Ag₂In₂Sb (#164) by r²SCAN+rVV10 → volume per atom 23.8 Å3/atom
Li₂TlPO₄ (#121) by GAM → volume per atom 13.3 Å3/atom